First-principles data

We ran PBEsol on r2SCAN+rVV10 geometries on a vacuum-separated ZrO₂ (101) slab containing 6 cation planes and constructed from the tetragonal structure (space group P42/nmc) (indexed on a 3.6 × 3.6 × 5.2 Å cell, bare, doped with 1 Si for Zr per 45 Å² cell, dopants in the outermost cation layer) (remark: the same calculation in r2SCAN+rVV10 missed its lab check) and found that its seg. energy vs. mid-slab position (negative = favourable) is -0.087 eV per Si.